Calculated properties

crystal & symmetry & system & functional & remark & result \\
\hline
Ti$_2$N & P4$_2$/mnm, tetragonal & Al impurity, Δμ$_i$ ≤ 0 and vacancy E$_f$ ≥ 0 as the only bounds on the rich limits, no limits from other compounds & optB86b-vdW on r2SCAN geometries & the same calculation in r2SCAN missed its lab check & equilibrium activation energy of diffusion by Ti vacancies, from its most stable site (Ti-rich) 5.94 eV; equilibrium activation energy of diffusion by Ti vacancies, from its most stable site (N-rich) 3.76 eV \\
TiN & Fm-3m & dissolved Ru, rich limits set by the pure elements or spontaneous vacancies, ignoring other compounds & r2SCAN meta-GGA & this method missed its lab check & equilibrium activation energy of diffusion by Ti vacancies, from its most stable site (Ti-rich) 5.55 eV; equilibrium activation energy of diffusion by N vacancies, from its most stable site (Ti-rich) 4.00 eV; equilibrium activation energy of diffusion by Ti vacancies, from its most stable site (N-rich) 3.34 eV; equilibrium activation energy of diffusion by N vacancies, from its most stable site (N-rich) 10.64 eV \\
Ti$_5$Si$_3$ & P6$_3$/mcm, hexagonal & Au impurity, Δμ$_i$ ≤ 0 and vacancy E$_f$ ≥ 0 as the only bounds on the rich limits, no limits from other compounds & r2SCAN meta-GGA & this method missed its lab check & equilibrium activation energy of diffusion by Ti vacancies, from its most stable site (Ti-rich) 7.35 eV; equilibrium activation energy of diffusion by Ti vacancies, from its most stable site (Si-rich) 4.02 eV \\
TiC & Fm-3m & dissolved Ag, rich limits set by the pure elements or spontaneous vacancies, ignoring other compounds & optB86b-vdW on r2SCAN geometries & the same calculation in r2SCAN missed its lab check; this route is in doubt & equilibrium activation energy of diffusion by Ti vacancies, from its most stable site (Ti-rich) 11.01 eV; equilibrium activation energy of diffusion by Ti vacancies, from its most stable site (C-rich) 8.43 eV \\